First-principles data

tetragonal K₂HgZnH₄ (I-42m) | derived from G₀W₀@HSE06 | G₀W₀ quasiparticle gap opening relative to HSE06: 1.34 eV
rhombohedral CaPb(BO₃)₂ (R-3) | derived from G₀W₀@HSE06 | G₀W₀ quasiparticle gap opening relative to HSE06: 1.18 eV